tetragonal Ni2B (I4/mcm) | rev-vdW-DF2 | highest phonon frequency, without LO-TO splitting: 540 cm-1 | zero-point energy: 0.054 eV/atom | vibrational entropy at 298 K per mole of formula units: 64.9 J/(mol K)
Cu2P7 (C2/m) | rev-vdW-DF2 | highest phonon frequency, without LO-TO splitting: 486 cm-1 | zero-point energy: 0.050 eV/atom | vibrational entropy at 298 K per mole of formula units: 216.4 J/(mol K)